Calculations on PtSi$_2$SrZn (space group I$\bar{4}$m2) with DFT-r2SCAN yield a worst-axis ρ$_{0λ}$ of 15.9 ×10⁻¹⁶ Ω m².
With DFT-r2SCAN, we obtain for GaTi$_2$Zr (space group P2/m) an unscreened plasma energy of the conduction electrons of 2.39 eV, a lowest principal unscreened plasma frequency of 1.66 eV, a lowest-energy plasmon of 16.80 eV, an opaque-surface solar absorptance α$_{sol}$ of 43 %, a daylight transmittance of a 10 nm film of 20 % and a spectral width of the hyperbolic regime of 0.00 eV.
With r²SCAN+U+rVV10, we obtain for Br$_5$CdKMn (space group C2/c) a hull distance of 60 meV per atom and a crystal density of 3.94 g/cm3.
With DFT-r2SCAN, we obtain for As$_2$BaIrMn (space group I$\bar{4}$m2) a heat of formation of -0.80 eV/atom.